At the AM05 level, AuMgSrSiGe [C222_1] (remark: doubtful: it includes the strain energy of another functional's geometry) shows an E_form of -0.54 eV per atom.